DFT results

Calculations on the (100) surface of Ca2GeS4 (space group Pnma) with DFT (r2SCAN) yield a surface energy of 0.6 J/m^2. With r2SCAN+rVV10, we obtain for a (011) slab of Ag2SnTe3 (space group Imm2) a surface energy of 0.3 J/m^2. Calculations on a (100) slab of Be2Sn3Se3S3Cl4 (space group P-1) with DFT (r2SCAN) yield a surface energy of 0.2 J/m^2. With DFT (r2SCAN), we obtain for a (112) slab of Ac2MoO6 (space group I4_1/acd) a surface energy of 0.7 J/m^2. With r2SCAN+rVV10, we obtain for a (10-14) slab of Ba2Th2SbAs3 (space group R-3m) a surface energy of 1.2 J/m^2. Calculations on the (0001) surface of Li2AuSc2O4Cl (space group R-3m) (another cut) with DFT (r2SCAN) (remark: may be polar) yield a surface energy of 2.2 J/m^2. With DFT (r2SCAN), we obtain for the (001) surface of Nb2PtTe4 (space group C2/m) a surface energy of 0.4 J/m^2. Calculations on a (010) slab of Bi3GaTa11NbO36 (space group P1) with DFT (r2SCAN) yield a surface energy of 0.9 J/m^2. Calculations on a (110) slab of KWO3 (space group Pm-3m) with DFT (r2SCAN) yield a surface energy of 1.4 J/m^2. With DFT (r2SCAN), we obtain for a (20-1) slab of monoclinic Dy2O3 (space group C2/m) a surface energy of 0.9 J/m^2. With DFT (r2SCAN), we obtain for the (10-11) surface of CaRh3Ga2 (space group P6/mmm) a surface energy of 1.7 J/m^2. Calculations on a (10-10) slab of CsTaWN4 (space group P6_3) with r2SCAN+rVV10 yield a surface energy of 1.5 J/m^2. Calculations on the (0001) surface of Al4SiC4 (space group P63mc) with r2SCAN+rVV10 yield a surface energy of 1.3 J/m^2. Calculations on the (001) surface of LiAl5Sb4Te2 (space group Cm) with r2SCAN+rVV10 (remark: may be polar) yield a surface energy of 0.7 J/m^2. With r2SCAN+U+rVV10, we obtain for a (021) slab of Cu3B2O6 (space group Cmmm) a surface energy of 0.8 J/m^2. Calculations on the (112) surface of Nb5Si3 (space group I4/mcm) with DFT (r2SCAN) yield a surface energy of 2.4 J/m^2.